DFT results

Compound & Case & Theory & Remark & Relative energy (polar Pca2_1 phase = 0) [meV per formula unit] \\
\hline
ZrO2, tetragonal, S.G. P42/nmc, cation sites 9.38% Al and 9.38% V & relaxed lattice parameters and positions (zero stress), one Zr26Al3V3O64 SQS, no configurational averaging & r²SCAN & the same calculation in r2SCAN+rVV10 missed its lab check; the polar phase is strongly distorted; the tetragonal cell is distorted, and is tetragonal only on average & -49.2 \\
m-ZrO2 (P21/c) with Si on 6.25% of cation sites, arranged so the dopants fill neighbouring cation planes in turn, the planes normal to the polar phase's b axis & supercell of Zr30Si2O64, σ_ij = 0 for all components & r²SCAN & not checked against measurements; the monoclinic phase is strongly distorted & -52.9 \\
nonpolar orthorhombic Pbcn HfO2 co-doped with 12.5 cat.% Gd and 6.25 cat.% Ti and charge-compensated by vacancies on 3.12% of the oxygen sites & relaxed lattice parameters and positions (zero stress), one Hf26Gd4Ti2O62 SQS, no configurational averaging & PBEsol & not checked against measurements; the polar phase is strongly distorted & 104.2 \\
antipolar orthorhombic (Pbca) ZrO2 with La on 12.5% of the cation sites and compensating vacancies on 3.12% of the O sites, with the dopants filling adjacent cation planes in turn, normal to the polar phase's a axis & supercell of Zr28La4O62, σ_ij = 0 for all components & r2SCAN+rVV10 & not checked against measurements; a more distorted form of the stress-free polar phase is lower & -17.9 \\
P42/nmc tetragonal Hf0.5Zr0.5O2, Al on 6.25% of cation sites, compensating O vacancies on 1.56% of O sites & relaxed lattice parameters and positions (zero stress), one Hf15Zr15Al2O63 SQS, no configurational averaging & PBEsol & the same calculation in r2SCAN+rVV10 missed its lab check & 15.1 \\
monoclinic ZrO2 (P21/c) alloyed with La and Nb at 6.25% and 6.25% of the metal sites, respectively & relaxed lattice parameters and positions (zero stress), one Zr28La2Nb2O64 SQS, no configurational averaging & LDA & not checked against measurements & -19.7 \\
ZrO2, tetragonal, S.G. P42/nmc, cation sites 3.12% Ca and 6.25% Ta & relaxed lattice parameters and positions (zero stress), one Zr29Ta2CaO64 SQS, no configurational averaging & HSE06 on r2SCAN+rVV10 geometries & the same calculation in r2SCAN+rVV10 missed its lab check & 28.5 \\
vacancy-compensated antipolar Pbca-Hf0.5Zr0.5O2 (6.25 cation% La, 6.25 cation% Ga, 3.12% of O sites vacant) & relaxed lattice parameters and positions (zero stress), one Hf14Zr14La2Ga2O62 SQS, no configurational averaging & r2SCAN+rVV10 & not checked against measurements & -3.6 \\